Formula, Space group, System, Theory, Shortest distance between the two Se atoms [Å]
Ag4Cu4S7SeTi2, C2, close pair, HSE, 3.916